Relaxed structures from a DFT study of an O vacancy near the interface of amorphous La2O3 on amorphous SiO2

They can include metastable forms and reference structures, such as a clean host or a free molecule. Learned potentials proposed many of the starting structures, and made any amorphous part.

A reaction's end (H2La36O123Si35, charge +2), relaxed in r2SCAN under constraints:
196
Lattice="11 0 0 0 11 0 0 0 26.0342" pbc="T T T"
O 4.473 5.78 0.024
Si 1.259 3.897 0.143
La 4.888 10.439 0.063
O 5.71 8.082 0.298
O 0.857 8.209 0.374
La 1.302 0.838 0.467
O 7.367 10.844 0.597
O 9.925 0.462 0.81
La 8.649 2.969 0.753
O 2.649 3.39 0.881
La 10.21 6.486 0.869
O 0.027 3.294 1.014
O 2.997 10.413 1.073
La 2.705 6.981 1.375
O 5.818 3.232 1.656
O 8.682 5.008 2.105
La 7.214 8.998 2.46
O 5.352 10.542 2.464
O 0.676 6.014 2.634
O 9.513 8.406 2.671
La 6.421 5.313 2.836
O 1.235 0.845 2.886
O 8.541 2.048 2.854
O 4.087 5.842 2.943
La 10.02 0.04 3.262
La 2.959 3.815 3.308
O 2.515 8.229 3.373
La 3.111 10.524 3.434
La 6.311 1.539 3.499
La 9.987 3.954 3.91
O 6.401 7.502 4.041
La 0.216 7.593 4.23
O 3.794 1.986 4.335
O 7.903 10.319 4.378
O 6.641 3.9 4.523
O 1.189 3.646 4.748
O 10.203 1.753 4.992
La 4.001 7.268 4.988
O 0.412 9.958 5.025
O 10.077 5.642 5.547
La 1.371 1.5 5.569
O 3.672 5.007 5.618
O 6.229 1.319 5.87
O 3.344 10.072 5.869
La 7.498 8.456 6.025
O 1.79 7.363 6.184
La 5.278 3.451 6.311
La 8.477 1.012 6.363
La 1.534 5.044 6.732
O 5.404 8.021 6.918
La 1.442 9.498 7.018
La 5.008 10.541 7.548
O 1.607 2.657 7.575
O 7.488 10.238 7.596
O 8.732 2.989 7.688
La 8.909 5.496 7.703
O 9.013 7.84 7.71
O 10.557 0.283 7.803
O 6.357 4.902 8.037
O 5.157 1.954 8.419
O 10.983 4.983 8.571
O 2.792 10.81 8.6
O 2.94 5.343 8.767
La 4.878 6.614 8.897
La 10.621 2.512 9.028
La 9.354 9.754 9.059
La 3.1 2.211 9.347
La 7.058 2.985 9.368
O 4.926 9.084 9.724
O 8.819 1.283 10.133
O 8.587 4.679 10.154
La 1.321 5.677 10.366
O 0.307 8.775 10.424
La 2.625 9.646 10.649
O 1.309 3.351 10.683
O 6.134 6.522 11.056
O 3.136 7.177 11.115
O 2.788 0.915 11.279
O 8.508 9.638 11.328
La 6.289 8.814 11.498
O 4.239 3.779 11.59
O 6.801 2.736 11.799
La 7.949 5.473 12.042
La 8.297 0.801 12.19
O 5.881 10.975 12.424
Si 5.477 3.313 12.536
La 10.371 8.665 12.556
La 2.152 2.511 12.654
O 10.62 6.157 12.684
La 4.203 6.14 12.787
O 10.837 1.846 12.987
O 1.618 9.571 12.965
H 9.396 3.13 13.111
O 1.932 4.987 13.236
H 8.659 3.295 13.269
O 6.006 4.613 13.346
O 8.196 7.642 13.334
O 4.769 2.173 13.514
Si 5.133 0.588 13.701
Si 0.607 5.648 13.846
O 5.668 7.804 13.789
O 9.783 10.674 13.942
O 3.72 10.884 14.075
Si 10.749 0.893 14.284
Si 2.258 10.205 14.282
Si 7.109 7.801 14.529
O 1.256 0.444 14.791
O 10.793 4.537 14.829
O 6.25 0.549 14.889
O 0.976 6.893 14.868
Si 9.71 3.533 15.346
O 10.024 1.992 15.406
O 3.518 6.426 15.428
O 2.478 9.002 15.36
O 7.337 9.17 15.383
O 7.368 6.577 15.614
O 8.274 4.088 15.698
Si 2.231 7.458 15.739
Si 6.74 10.514 16.034
O 5.593 4.772 16.226
Si 7.165 5.191 16.377
Si 4.174 5.451 16.618
O 7.881 0.253 16.914
O 3.038 4.338 16.94
O 5.429 10.21 16.928
O 2.057 7.411 17.344
O 0.879 2.948 17.74
O 7.59 5.174 17.943
O 4.412 6.425 17.886
Si 8.271 1.134 18.2
O 7.561 2.598 18.175
Si 2.316 3.574 18.183
O 9.879 1.349 18.252
Si 3.277 7.468 18.436
Si 5.15 9.912 18.487
O 3.316 2.394 18.63
O 3.886 8.932 18.587
Si 10.726 2.594 18.849
O 9.712 3.872 18.923
Si 8.084 3.956 18.911
O 6.515 9.236 19.077
O 4.778 0.28 19.27
O 1.899 4.582 19.383
O 7.808 0.448 19.573
Si 3.691 1.34 19.806
O 2.761 6.978 19.854
Si 7.552 9.951 20.104
O 2.364 0.557 20.302
O 0.368 2.254 20.291
O 8.999 9.245 20.288
O 7.533 4.072 20.415
Si 2.429 5.567 20.555
O 4.311 2.217 21.02
Si 1.055 1.036 21.145
O 3.776 4.867 21.097
O 0.302 8.265 21.249
O 10.962 10.863 21.218
Si 10.209 9.446 21.377
O 6.719 10.059 21.47
O 1.397 5.946 21.75
Si 4.305 3.577 21.894
Si 7.365 3.837 22.01
Si 1.278 7.493 22.293
O 2.819 8.063 22.301
O 5.792 3.885 22.406
O 7.929 2.386 22.497
O 1.579 1.556 22.581
O 8.071 5.034 22.811
O 9.484 9.403 22.81
Si 6.225 10.078 22.97
O 3.391 3.392 23.222
O 4.676 9.685 23.215
Si 3.82 8.328 23.523
O 6.304 0.562 23.608
Si 2.379 2.23 23.821
O 0.751 7.751 23.796
O 7.112 9.049 23.84
Si 7.492 1.657 23.892
O 4.892 7.174 23.856
Si 8.694 8.702 24.006
O 8.915 7.124 24.103
Si 8.252 5.646 24.299
O 8.741 0.85 24.562
O 0.947 10.326 24.743
O 3.323 1.385 24.827
O 1.264 2.979 24.759
O 2.979 8.583 24.9
O 6.929 2.704 24.958
Si 1.28 8.806 24.981
O 6.815 5.885 25.058
O 9.192 4.84 25.282
Si 5.493 6.808 25.349
O 9.151 9.311 25.432
La 4.789 3.499 25.709
Si 8.795 10.847 25.887
O 1.25 5.473 25.969

A reaction's end (H2La36O123Si35, charge +2), relaxed in r2SCAN:
196
Lattice="11 0 0 0 11 0 0 0 26.0342" pbc="T T T"
O 4.558 5.769 0.034
La 4.9 10.45 0.028
Si 1.334 3.882 0.085
O 5.733 8.098 0.271
O 0.917 8.19 0.355
La 1.332 0.85 0.473
O 7.41 10.827 0.581
La 8.694 2.966 0.736
O 9.973 0.423 0.817
O 2.718 3.349 0.827
La 10.305 6.434 0.865
O 0.099 3.303 0.963
O 3.023 10.44 1.083
La 2.781 7.007 1.366
O 6.054 3.237 1.559
O 8.74 4.995 2.14
La 7.24 8.968 2.412
O 5.394 10.546 2.433
O 0.841 6.071 2.592
O 9.531 8.384 2.639
O 8.606 2.03 2.834
La 6.457 5.269 2.811
O 4.094 5.737 2.936
O 1.307 0.906 2.971
La 10.037 0.015 3.279
La 2.777 3.801 3.272
La 6.366 1.504 3.43
O 2.642 8.272 3.391
La 3.167 10.577 3.445
O 6.395 7.48 4.012
O 4.07 2.193 4.141
La 9.761 3.898 4.066
La 0.223 7.593 4.207
O 7.886 10.318 4.343
O 6.958 3.953 4.58
O 1.067 3.63 4.822
La 4.011 7.153 4.941
O 10.125 1.685 5.045
O 0.305 9.883 5.009
O 3.627 4.942 5.64
O 10.069 5.711 5.593
La 1.279 1.477 5.683
O 6.195 1.283 5.854
O 3.071 10.613 5.94
La 7.413 8.521 6.002
O 1.819 7.361 6.148
La 5.321 3.433 6.181
La 8.433 0.995 6.42
La 1.461 5.079 6.715
O 5.266 8.144 6.854
La 1.363 9.455 7.073
O 7.411 10.265 7.622
La 4.917 10.64 7.552
O 1.563 2.712 7.69
O 8.68 3.029 7.675
La 8.842 5.546 7.667
O 8.876 7.864 7.706
O 10.536 0.226 7.847
O 6.283 4.965 8.074
O 5.053 2.033 8.389
O 10.915 5.099 8.542
O 2.826 10.184 8.683
O 2.908 5.368 8.876
La 4.851 6.741 8.917
La 10.581 2.614 9.102
La 9.269 9.72 9.097
La 7.006 3.022 9.328
La 3.151 2.933 9.39
O 5.185 9.041 9.803
O 8.77 1.369 10.142
O 8.61 4.634 10.187
La 1.069 6.024 10.353
O 10.969 8.342 10.445
O 1.129 3.597 10.724
La 3.05 9.893 10.833
O 2.75 1.256 11.057
O 3.117 7.339 11.129
O 6.129 6.416 11.182
O 8.506 9.758 11.411
O 4.213 3.904 11.626
La 6.412 8.743 11.635
O 6.704 2.779 11.804
La 8.034 5.37 12.084
La 8.368 0.932 12.227
O 5.285 10.745 12.315
Si 5.348 3.223 12.53
La 1.907 2.58 12.601
O 10.599 6.169 12.646
La 10.325 8.667 12.602
La 4.089 6.22 12.733
O 10.746 1.636 12.93
O 1.566 9.703 12.944
O 1.909 5.029 13.236
O 8.166 7.573 13.358
O 4.635 2.097 13.462
H 8.796 3.345 13.488
O 5.867 4.447 13.558
Si 4.915 0.487 13.677
Si 0.531 5.599 13.843
O 5.655 7.721 13.876
O 9.61 10.62 14.001
Si 10.589 0.833 14.348
O 3.525 10.975 14.308
Si 2.092 10.213 14.367
H 5.767 4.345 14.53
Si 7.108 7.764 14.587
O 6.217 0.434 14.67
O 10.698 4.45 14.676
Si 9.424 3.474 14.843
O 1.045 0.355 14.942
O 0.881 6.812 14.917
O 9.874 1.997 15.314
O 2.341 8.931 15.339
O 3.469 6.403 15.406
O 7.351 9.166 15.369
O 8.201 4.118 15.691
O 7.395 6.617 15.719
Si 2.149 7.391 15.753
Si 6.743 10.538 15.937
O 5.616 4.802 16.156
Si 7.222 5.2 16.434
Si 4.176 5.465 16.592
O 7.863 0.355 16.765
O 3.091 4.322 16.936
O 5.453 10.275 16.874
O 2.059 7.356 17.366
O 0.941 2.935 17.747
O 4.463 6.446 17.835
O 7.572 5.178 18.007
Si 8.297 1.153 18.099
O 9.903 1.354 18.175
O 7.572 2.606 18.165
Si 2.363 3.566 18.185
Si 3.318 7.47 18.412
Si 5.18 9.922 18.427
O 3.904 8.949 18.491
O 3.388 2.407 18.631
Si 10.752 2.585 18.804
Si 8.117 3.939 18.923
O 9.738 3.855 18.948
O 6.528 9.21 19.023
O 4.822 0.27 19.245
O 7.845 0.399 19.442
O 1.97 4.595 19.376
Si 3.745 1.334 19.79
O 2.881 6.978 19.855
Si 7.583 9.932 20.034
O 2.413 0.551 20.266
O 0.388 2.223 20.252
O 9.027 9.224 20.254
O 7.553 4.044 20.424
Si 2.513 5.567 20.549
O 4.375 2.189 21.017
Si 1.093 1.02 21.1
O 3.847 4.846 21.1
O 0.332 8.238 21.219
O 0.013 10.834 21.168
Si 10.244 9.429 21.334
O 6.766 10.082 21.411
O 1.477 5.954 21.739
Si 4.367 3.548 21.891
Si 7.417 3.808 22.014
Si 1.325 7.5 22.269
O 2.856 8.095 22.276
O 5.847 3.85 22.431
O 1.626 1.528 22.542
O 7.997 2.355 22.479
O 8.131 5.004 22.81
O 9.54 9.409 22.779
Si 6.291 10.059 22.921
O 3.447 3.356 23.214
O 4.74 9.676 23.178
Si 3.861 8.34 23.498
O 6.385 0.526 23.596
Si 2.43 2.186 23.789
O 4.902 7.162 23.846
O 0.803 7.769 23.774
O 7.168 8.998 23.765
Si 7.562 1.631 23.875
Si 8.753 8.687 23.964
O 9 7.111 24.054
Si 8.313 5.65 24.279
O 8.812 0.845 24.566
O 1.315 2.946 24.718
O 3.367 1.334 24.798
O 0.97 10.336 24.76
O 6.99 2.689 24.923
O 3.027 8.626 24.876
O 6.875 5.921 25.025
Si 1.323 8.816 24.968
O 9.233 4.849 25.288
Si 5.54 6.814 25.327
O 9.182 9.294 25.401
La 4.868 3.494 25.682
O 1.35 5.46 25.924
Si 8.845 10.827 25.879

A reaction's end (H2La36O123Si35, charge +2), relaxed in r2SCAN:
196
Lattice="11 0 0 0 11 0 0 0 26.0342" pbc="T T T"
O 4.499 5.787 0.049
Si 1.266 3.902 0.137
La 4.9 10.445 0.06
O 5.727 8.092 0.302
O 0.867 8.213 0.379
La 1.312 0.845 0.462
O 7.376 10.849 0.607
La 8.665 2.974 0.749
O 9.935 0.462 0.812
O 2.656 3.393 0.875
La 10.215 6.492 0.871
O 0.037 3.296 1.011
O 3.01 10.427 1.076
La 2.709 6.985 1.379
O 5.805 3.233 1.654
O 8.686 5.01 2.11
La 7.22 9.002 2.467
O 5.36 10.545 2.47
O 0.68 6.019 2.642
O 9.525 8.404 2.679
La 6.411 5.318 2.814
O 1.242 0.846 2.895
O 8.543 2.05 2.855
O 4.078 5.84 2.958
La 10.026 0.039 3.259
La 2.947 3.817 3.3
O 2.513 8.234 3.383
La 3.122 10.525 3.434
La 6.313 1.552 3.485
La 9.975 3.959 3.923
O 6.396 7.504 4.042
La 0.218 7.592 4.239
O 3.785 1.999 4.344
O 7.912 10.311 4.389
O 6.636 3.91 4.509
O 1.186 3.656 4.756
O 10.206 1.754 4.99
La 3.999 7.267 4.998
O 0.404 9.957 5.039
La 1.376 1.502 5.558
O 3.671 5.015 5.644
O 10.076 5.642 5.571
O 6.231 1.329 5.863
O 3.337 10.081 5.881
La 7.487 8.444 6.034
O 1.795 7.361 6.221
La 8.474 0.997 6.347
La 5.281 3.452 6.301
La 1.54 5.034 6.749
O 5.396 8.007 6.926
La 1.432 9.504 7.03
O 1.587 2.646 7.58
O 7.472 10.239 7.597
La 4.997 10.54 7.557
O 8.733 2.975 7.691
La 8.925 5.497 7.727
O 8.998 7.836 7.73
O 10.532 0.286 7.815
O 6.375 4.902 8.041
O 5.142 1.958 8.42
O -0.001 4.97 8.598
O 2.782 10.825 8.613
O 2.977 5.202 8.816
La 4.87 6.576 8.903
La 10.608 2.488 9.027
La 9.334 9.757 9.067
La 3.093 2.256 9.34
La 7.059 2.983 9.359
O 4.912 9.065 9.72
O 8.806 1.29 10.183
O 8.61 4.638 10.174
La 1.33 5.624 10.409
O 0.3 8.828 10.407
La 2.639 9.656 10.641
O 1.266 3.302 10.782
O 6.143 6.476 11.055
O 3.138 7.166 11.109
O 2.868 0.936 11.297
O 8.474 9.632 11.331
La 6.284 8.757 11.488
O 4.227 3.765 11.625
O 6.801 2.761 11.795
La 7.976 5.404 12.081
La 8.19 0.777 12.207
O 5.827 10.94 12.417
La 10.368 8.655 12.523
Si 5.493 3.328 12.554
O 10.683 6.193 12.589
La 2.335 2.501 12.7
H 10.577 2.601 12.657
O 10.88 1.699 12.819
La 4.195 6.157 12.814
O 1.607 9.605 12.942
O 1.935 4.975 13.231
O 8.198 7.596 13.329
H 8.928 3.37 13.441
O 5.988 4.632 13.359
O 4.811 2.171 13.529
Si 5.121 0.569 13.709
Si 0.587 5.64 13.815
O 5.671 7.823 13.778
O 9.761 10.685 13.896
O 3.675 10.942 14.099
Si 10.691 0.891 14.318
Si 2.227 10.222 14.272
Si 7.113 7.79 14.527
O 1.217 0.483 14.748
O 10.702 4.558 14.699
Si 9.451 3.554 14.843
O 0.961 6.897 14.833
O 6.25 0.522 14.875
O 9.993 2.063 15.232
O 2.428 9.024 15.35
O 7.368 9.178 15.347
O 3.496 6.457 15.423
O 7.328 6.602 15.637
O 8.188 4.103 15.656
Si 2.195 7.469 15.729
Si 6.761 10.501 16.029
O 5.561 4.795 16.218
Si 7.15 5.182 16.365
Si 4.156 5.478 16.617
O 7.903 0.26 16.88
O 3.018 4.368 16.936
O 5.461 10.188 16.932
O 2.03 7.439 17.336
O 0.905 2.936 17.754
O 7.563 5.171 17.938
O 4.39 6.458 17.88
Si 8.287 1.147 18.171
O 9.891 1.359 18.212
O 7.556 2.595 18.171
Si 2.323 3.586 18.183
Si 3.253 7.495 18.43
Si 5.152 9.916 18.493
O 3.354 2.426 18.619
O 3.866 8.96 18.577
Si 10.724 2.608 18.828
O 9.706 3.873 18.947
Si 8.081 3.959 18.897
O 6.5 9.229 19.11
O 4.787 0.296 19.258
O 1.911 4.587 19.392
O 7.828 0.437 19.534
Si 3.707 1.365 19.793
O 2.745 6.998 19.849
Si 7.559 9.96 20.104
O 2.374 0.588 20.284
O 0.349 2.253 20.282
O 9 9.243 20.302
O 7.521 4.068 20.408
Si 2.438 5.58 20.553
O 4.324 2.235 21.017
Si 1.057 1.051 21.126
O 3.793 4.894 21.098
O 10.982 10.858 21.21
O 0.306 8.263 21.255
Si 10.219 9.45 21.378
O 6.741 10.118 21.477
O 1.412 5.95 21.758
Si 4.314 3.595 21.889
Si 7.367 3.839 22.001
Si 1.286 7.496 22.296
O 2.827 8.07 22.306
O 5.797 3.896 22.419
O 7.921 2.384 22.499
O 1.58 1.567 22.568
O 8.083 5.029 22.81
O 9.505 9.416 22.819
Si 6.237 10.09 22.973
O 3.392 3.406 23.214
O 4.689 9.685 23.213
Si 3.829 8.332 23.527
O 6.306 0.562 23.643
Si 2.38 2.241 23.806
O 0.763 7.755 23.802
O 7.124 9.046 23.826
Si 7.495 1.664 23.899
O 4.893 7.174 23.868
Si 8.706 8.706 24.001
O 8.93 7.127 24.098
Si 8.264 5.649 24.293
O 8.748 0.86 24.571
O 3.323 1.396 24.816
O 1.267 2.988 24.752
O 0.953 10.331 24.752
O 2.99 8.595 24.905
O 6.94 2.714 24.967
Si 1.29 8.81 24.985
O 6.829 5.894 25.056
O 9.201 4.847 25.285
Si 5.508 6.815 25.356
O 9.151 9.313 25.434
La 4.792 3.504 25.691
Si 8.802 10.85 25.891
O 1.26 5.479 25.975

A reaction's end (H2La36O123Si35, charge +2), relaxed in r2SCAN:
196
Lattice="11 0 0 0 11 0 0 0 26.0342" pbc="T T T"
O 4.514 5.786 0.041
Si 1.283 3.9 0.129
La 4.915 10.444 0.053
O 5.743 8.092 0.296
O 0.883 8.211 0.373
La 1.328 0.844 0.455
O 7.392 10.848 0.6
La 8.681 2.974 0.742
O 9.95 0.462 0.805
O 2.673 3.39 0.868
La 10.231 6.49 0.864
O 0.053 3.295 1.002
O 3.025 10.424 1.07
La 2.725 6.984 1.373
O 5.821 3.233 1.648
O 8.702 5.01 2.103
La 7.235 9.002 2.46
O 5.375 10.545 2.464
O 0.695 6.018 2.635
O 9.541 8.405 2.674
O 8.559 2.05 2.848
La 6.427 5.317 2.809
O 1.258 0.847 2.889
O 4.094 5.838 2.951
La 10.042 0.039 3.252
La 2.964 3.814 3.293
O 2.529 8.232 3.377
La 3.137 10.524 3.428
La 6.329 1.551 3.48
La 9.993 3.959 3.916
O 6.412 7.504 4.035
La 0.234 7.592 4.233
O 3.804 1.997 4.336
O 7.928 10.312 4.382
O 6.653 3.909 4.503
O 1.204 3.656 4.75
O 10.221 1.754 4.983
La 4.016 7.266 4.991
O 0.422 9.958 5.032
La 1.391 1.501 5.553
O 3.689 5.015 5.638
O 10.093 5.642 5.564
O 6.247 1.328 5.858
O 3.355 10.08 5.875
La 7.503 8.444 6.028
O 1.811 7.36 6.215
La 8.49 0.997 6.341
La 5.299 3.453 6.295
La 1.557 5.033 6.743
O 5.414 8.006 6.919
La 1.449 9.504 7.023
O 1.603 2.646 7.574
O 7.489 10.239 7.591
La 5.014 10.541 7.551
O 8.75 2.975 7.685
La 8.942 5.497 7.721
O 9.015 7.836 7.724
O 10.549 0.286 7.807
O 6.392 4.902 8.035
O 5.158 1.958 8.415
O 0.017 4.97 8.592
O 2.799 10.826 8.607
O 2.995 5.198 8.811
La 4.887 6.575 8.897
La 10.624 2.488 9.021
La 9.351 9.757 9.06
La 3.11 2.257 9.334
La 7.077 2.983 9.353
O 4.929 9.066 9.713
O 8.823 1.289 10.177
O 8.629 4.637 10.167
La 1.347 5.623 10.403
O 0.317 8.828 10.401
La 2.656 9.657 10.634
O 1.28 3.301 10.779
O 6.161 6.476 11.047
O 3.155 7.165 11.101
O 2.886 0.936 11.292
O 8.492 9.632 11.325
La 6.302 8.757 11.48
O 4.245 3.765 11.62
O 6.819 2.762 11.789
La 7.993 5.404 12.074
La 8.208 0.777 12.201
O 5.846 10.941 12.412
Si 5.511 3.328 12.548
La 10.386 8.655 12.517
H 10.601 2.597 12.638
O 10.702 6.193 12.584
La 2.353 2.5 12.696
O 10.899 1.694 12.809
La 4.212 6.157 12.807
O 1.626 9.604 12.936
O 1.955 4.975 13.226
O 8.217 7.594 13.323
H 8.951 3.373 13.43
O 6.006 4.633 13.352
O 4.83 2.171 13.524
Si 5.139 0.569 13.704
Si 0.606 5.64 13.809
O 5.689 7.824 13.77
O 9.78 10.684 13.89
O 3.693 10.943 14.093
Si 10.709 0.891 14.309
Si 2.245 10.222 14.265
Si 7.131 7.79 14.52
O 1.235 0.484 14.739
O 10.722 4.559 14.694
Si 9.47 3.555 14.834
O 0.98 6.898 14.828
O 6.267 0.523 14.871
O 10.009 2.063 15.223
O 2.446 9.025 15.344
O 7.387 9.179 15.338
O 3.515 6.458 15.417
O 8.204 4.104 15.645
O 7.342 6.603 15.632
Si 2.213 7.47 15.724
Si 6.777 10.499 16.023
O 5.579 4.794 16.212
Si 7.167 5.182 16.357
Si 4.174 5.478 16.611
O 7.916 0.256 16.88
O 3.034 4.369 16.929
O 5.473 10.181 16.921
O 2.049 7.44 17.33
O 0.924 2.931 17.746
O 7.583 5.17 17.93
O 4.408 6.457 17.874
Si 8.303 1.145 18.167
O 9.908 1.356 18.204
O 7.574 2.594 18.164
Si 2.34 3.585 18.176
Si 3.271 7.493 18.425
Si 5.17 9.914 18.484
O 3.374 2.429 18.614
O 3.886 8.957 18.577
Si 10.742 2.605 18.819
O 9.725 3.871 18.937
Si 8.1 3.958 18.889
O 6.522 9.232 19.096
O 4.806 0.296 19.246
O 1.924 4.586 19.384
O 7.847 0.439 19.534
Si 3.726 1.364 19.785
O 2.76 6.995 19.843
Si 7.577 9.96 20.096
O 2.393 0.587 20.274
O 0.366 2.25 20.274
O 9.018 9.243 20.294
O 7.541 4.069 20.4
Si 2.453 5.577 20.546
O 4.344 2.23 21.011
Si 1.076 1.048 21.118
O 3.807 4.888 21.09
O 0.322 8.259 21.249
O 0.003 10.855 21.203
Si 10.236 9.448 21.371
O 6.755 10.11 21.468
O 1.428 5.948 21.753
Si 4.332 3.592 21.881
Si 7.386 3.84 21.993
Si 1.303 7.494 22.29
O 2.843 8.069 22.299
O 5.815 3.897 22.409
O 7.94 2.386 22.492
O 1.6 1.565 22.56
O 8.1 5.03 22.803
O 9.52 9.416 22.811
Si 6.253 10.089 22.964
O 3.413 3.402 23.208
O 4.705 9.685 23.207
Si 3.845 8.332 23.52
O 6.324 0.563 23.63
Si 2.399 2.237 23.799
O 0.779 7.753 23.796
O 7.14 9.047 23.821
Si 7.512 1.664 23.891
O 4.91 7.174 23.861
Si 8.722 8.706 23.995
O 8.945 7.127 24.091
Si 8.28 5.649 24.286
O 8.763 0.86 24.564
O 1.286 2.987 24.744
O 0.968 10.329 24.745
O 3.34 1.392 24.81
O 3.006 8.594 24.898
O 6.955 2.713 24.959
O 6.845 5.894 25.05
Si 1.306 8.809 24.978
O 9.217 4.847 25.278
Si 5.524 6.815 25.349
O 9.168 9.313 25.427
La 4.809 3.504 25.685
Si 8.817 10.85 25.884
O 1.277 5.477 25.968

A reaction's end (H2La36O123Si35, charge +2), relaxed in r2SCAN:
196
Lattice="11 0 0 0 11 0 0 0 26.0342" pbc="T T T"
O 4.464 5.785 0.02
Si 1.268 3.893 0.139
La 4.873 10.442 0.06
O 5.707 8.082 0.299
O 0.851 8.204 0.367
La 1.29 0.834 0.471
O 7.354 10.853 0.589
O 9.91 0.471 0.814
La 8.638 2.972 0.76
O 2.653 3.383 0.884
La 10.221 6.469 0.866
O 0.026 3.295 0.997
O 2.982 10.395 1.076
La 2.71 7.004 1.376
O 5.857 3.249 1.649
O 8.684 5.013 2.115
La 7.206 9.009 2.464
O 5.342 10.556 2.46
O 0.693 6.028 2.633
O 9.505 8.425 2.688
La 6.421 5.325 2.849
O 1.219 0.844 2.888
O 8.53 2.05 2.865
O 4.09 5.852 2.942
La 10.004 0.044 3.272
La 2.922 3.846 3.309
O 2.516 8.239 3.383
La 3.105 10.533 3.434
La 6.293 1.551 3.497
La 9.943 3.959 3.946
O 6.394 7.517 4.049
La 0.21 7.6 4.232
O 3.776 2.01 4.309
O 7.884 10.332 4.388
O 6.664 3.916 4.542
O 1.157 3.66 4.753
O 10.184 1.758 5.012
La 3.994 7.278 4.998
O 0.401 9.963 5.03
La 1.365 1.508 5.554
O 3.651 5.014 5.609
O 10.062 5.663 5.562
O 6.194 1.327 5.865
O 3.331 10.089 5.87
La 7.489 8.471 6.034
O 1.783 7.372 6.195
La 5.268 3.472 6.316
La 8.438 1.036 6.367
La 1.519 5.053 6.736
O 5.392 8.037 6.931
La 1.43 9.51 7.023
O 1.615 2.661 7.559
O 7.474 10.26 7.6
La 4.997 10.552 7.552
O 8.699 3.01 7.712
La 8.886 5.522 7.728
O 9.004 7.866 7.726
O 10.543 0.302 7.805
O 6.323 4.92 8.037
O 5.168 1.974 8.426
O 10.961 4.966 8.582
O 2.786 10.822 8.601
O 2.936 5.323 8.77
La 4.861 6.631 8.928
La 10.629 2.493 8.987
La 9.341 9.78 9.072
La 3.107 2.23 9.348
La 7.036 3.027 9.401
O 4.931 9.103 9.745
O 8.48 4.81 10.145
O 8.818 1.342 10.152
La 1.315 5.66 10.37
O 0.292 8.837 10.416
La 2.62 9.66 10.648
O 1.311 3.33 10.681
O 6.092 6.549 11.118
O 3.102 7.181 11.072
O 2.811 0.923 11.279
O 8.524 9.713 11.354
La 6.317 8.86 11.512
H 9.527 3.635 11.577
O 4.263 3.766 11.575
O 6.856 2.83 11.881
La 7.909 5.461 12.12
La 8.356 0.892 12.23
H 9.856 3.388 12.213
O 5.918 0.022 12.434
Si 5.474 3.34 12.572
La 10.361 8.695 12.552
La 2.16 2.5 12.656
O 10.618 6.204 12.678
La 4.191 6.185 12.772
O 10.874 1.792 13.049
O 1.623 9.582 12.973
O 1.918 4.994 13.192
O 8.169 7.662 13.319
O 5.932 4.654 13.4
O 4.775 2.186 13.535
Si 5.146 0.6 13.713
Si 0.602 5.654 13.819
O 5.646 7.852 13.796
O 9.781 10.648 13.997
O 3.729 10.889 14.074
Si 10.77 0.845 14.342
Si 2.278 10.185 14.297
Si 7.09 7.814 14.525
O 10.768 4.507 14.752
O 1.266 0.387 14.868
O 6.253 0.549 14.91
O 0.983 6.853 14.886
Si 9.71 3.507 15.32
O 2.524 8.955 15.339
O 10.016 1.972 15.434
O 3.53 6.386 15.427
O 7.341 9.16 15.404
O 8.256 4.062 15.597
O 7.348 6.555 15.572
Si 2.249 7.423 15.74
Si 6.743 10.507 16.047
O 5.602 4.731 16.237
Si 7.169 5.165 16.334
Si 4.184 5.415 16.619
O 7.889 0.235 16.927
O 3.046 4.304 16.94
O 5.429 10.202 16.936
O 2.072 7.389 17.344
O 0.905 2.896 17.741
O 7.647 5.151 17.884
O 4.422 6.393 17.885
Si 8.282 1.118 18.21
O 7.586 2.588 18.165
Si 2.329 3.547 18.189
O 9.891 1.316 18.272
Si 3.292 7.44 18.437
Si 5.159 9.891 18.493
O 3.903 8.903 18.591
O 3.34 2.386 18.655
Si 10.747 2.564 18.849
Si 8.118 3.949 18.886
O 9.746 3.854 18.897
O 6.531 9.22 19.074
O 4.784 0.254 19.282
O 1.888 4.569 19.369
O 7.801 0.445 19.583
Si 3.705 1.318 19.821
O 2.773 6.952 19.854
Si 7.558 9.941 20.105
O 2.372 0.54 20.306
O 0.381 2.241 20.299
O 9.01 9.246 20.286
O 7.574 4.087 20.393
Si 2.422 5.543 20.55
O 4.33 2.182 21.041
O 3.758 4.825 21.091
Si 1.068 1.025 21.155
O 0.305 8.258 21.245
O 10.971 10.856 21.237
Si 10.214 9.44 21.382
O 6.72 10.035 21.468
O 1.396 5.937 21.746
Si 4.321 3.555 21.894
Si 7.387 3.848 21.989
Si 1.281 7.485 22.287
O 2.821 8.058 22.295
O 5.811 3.898 22.366
O 7.943 2.397 22.485
O 1.604 1.55 22.584
O 8.082 5.044 22.804
O 9.481 9.391 22.81
Si 6.225 10.081 22.968
O 3.432 3.369 23.239
O 4.673 9.69 23.212
Si 3.819 8.331 23.518
O 6.309 0.573 23.583
Si 2.402 2.217 23.829
O 0.752 7.746 23.79
O 7.109 9.058 23.849
Si 7.495 1.667 23.879
O 4.892 7.179 23.853
Si 8.689 8.705 24.013
O 8.907 7.127 24.121
Si 8.246 5.645 24.299
O 8.738 0.856 24.557
O 0.939 10.324 24.74
O 3.331 1.364 24.843
O 1.284 2.976 24.755
O 6.927 2.713 24.943
O 2.975 8.587 24.893
Si 1.275 8.804 24.975
O 6.803 5.877 25.051
O 9.184 4.837 25.284
Si 5.489 6.81 25.347
O 9.148 9.321 25.435
La 4.797 3.507 25.718
Si 8.785 10.856 25.886
O 1.262 5.47 25.968
